DFT results

bixbyite indium sesquioxide, cobalt dopant on an indium site, charge -1, spin 3/2, on the In site with 6 O at a mean 2.19 Å, about C2 symmetry, nucleus: In with 6 O at 2.16 to 2.21 Å, 3.78 Å from the atom with the most spin, mean of 2 alike by r2SCAN on HSE06 geometries -> C_Q(¹¹⁵In) 146 MHz, local spin population from Voronoi analysis 0.002 electrons